BeRbPO<sub>4</sub> in Pna2<sub>1</sub> | PBE0 | volume: 13.4 Å³/atom
scandium chromium oxide (Sc<sub>3</sub>CrO<sub>6</sub>) in R-3 | r2SCAN | volume: 11.3 Å³/atom
Li2CoBr4 in Cmmm | r²SCAN+rVV10 | magnetic moment: 0.43 μB/atom
PdTlSb<sub>2</sub>O<sub>8</sub> in Immm | a learned potential, on a structure that the potential relaxed and DFT didn't | volume by a learned potential, on a structure that it relaxed and DFT didn't: 12.18 Å³ per atom | formation energy by a learned potential, on a structure that it relaxed and DFT didn't: -1.155 eV per atom | energy above rivals by a learned potential, on a structure that it relaxed and DFT didn't: 50 meV per atom
CsFeO2 in I-42d | r²SCAN+rVV10 | volume: 18.0 Å³/atom
AlSbO<sub>3</sub> in R-3 | PBE | formation energy: -2.15 eV/atom
potassium copper beryllium phosphide (K<sub>2</sub>CuBe<sub>3</sub>P<sub>3</sub>) in P6<sub>3</sub>mc | r²SCAN+rVV10 | shear modulus: 39 GPa | Young's modulus: 97 GPa
BaMg4GeAs2 in P63/mmc | HSE06 | calculated least direct gap: 1.46 eV
covellite CuS | r2SCAN | formation energy: -0.28 eV/atom [measured: formation enthalpy -53.1 kJ/mol (298 K)]
calcium tungsten oxide (Ca<sub>3</sub>WO<sub>6</sub>) in R-3, element: Ca | the filling of voids (a learned potential's choice of filling) | Ca atoms taken up per formula unit: 1
Cu(AsF6)F in Imma | r2SCAN | largest altermagnetic splitting: 0.04 eV | mean altermagnetic splitting: 0.005 eV | lead of the best altermagnetic order over the best other: 0.0 meV per magnetic atom
CsMnP in P4/nmm | r2SCAN | calculated band gap: 0.00 eV
TaON in C2/m | r2SCAN | density: 8.68 g/cm³ | energy above competing phases: 42 meV/atom | cohesive energy: 7.33 eV/atom
tantalum palladium hydride (Ta<sub>3</sub>PdH<sub>3</sub>) in Pmma | PBE | formation energy: -0.16 eV/atom
Sr2BeH6 in Fm-3m | r²SCANh | calculated least direct gap: 2.92 eV | density: 3.30 g/cm³
SbI<sub>3</sub>Br<sub>2</sub>Cl<sub>6</sub> in P-1 | r²SCAN+D4 | magnetic moment: 0.00 μB/atom